MoSi2-type FeAl2 [I4/mmm], Ga_Al center, 1 in every 18 substituted by GGA-PBEsol -> substitution energy E_sub 0.36 eV
GaAl3N4 [Pm], O substituting for N (site 2 of 4), 1 in 16 by GGA-PBEsol -> substitution energy E_sub -0.33 eV
YbBiSb [Amm2], Si_Sb center (next to 4 Bi, 2 Sb and 6 Yb), 1 in every 12 substituted by SevenNet-0 (machine-learned potential) -> substitution energy E_sub 1.03 eV
TaWS4 [P-6m2], Nb_W center, 1 in every 4 substituted by optB88-vdW -> substitution energy E_sub -0.81 eV
TiS3 [P2_1/m], N_S center (site 2 of 3), 1 in every 24 substituted by LDA (remark: doubtful: it includes the strain energy of another functional's geometry) -> substitution energy E_sub 2.42 eV
rhombohedral LaAlO3 [R-3c], Sc_Al center, 1 in every 8 substituted by GGA-PBEsol (remark: doubtful) -> substitution energy E_sub -0.44 eV
CdZnSeTe [P3m1], Ga substituting for Zn (next to 1 Se and 3 Te), 1 in 8 by GGA-PBE -> substitution energy E_sub 0.85 eV
Zr3TiC4 [Pm-3m], Cl substituting for C (next to 6 Zr), 1 in 16 by r2SCAN+rVV10 (remark: doubtful: it includes the strain energy of another functional's geometry) -> substitution energy E_sub 0.27 eV